Calculated properties

Ni2SbSe2 (P6_3/mmc)
functional: r²SCAN+rVV10
C11: 149 GPa
C12: 87.3 GPa
C13: 33.2 GPa
C33: 61.1 GPa
C44: 20.6 GPa

C8H8O4F2 (P-1)
functional: r²SCAN+rVV10
C44: 9.5 GPa
C55: 11.7 GPa
C66: 16.3 GPa
C14: -7.2 GPa
C15: 6.8 GPa
C16: -8.6 GPa

MgS (P4_2/mnm)
functional: r2SCAN
C11: 56.1 GPa
C12: 50.9 GPa
C13: 47.8 GPa
C33: 99.5 GPa
C44: 17.9 GPa
C66: 24.4 GPa

CrPTeS3 (C2/m)
functional: r²SCAN+rVV10
C46: -2.0 GPa